DFT results

## magnesium beryllium zinc telluride MgBeZn4Te6 in P3m1
PBEsol results
mean electron mass: 0.11 electron masses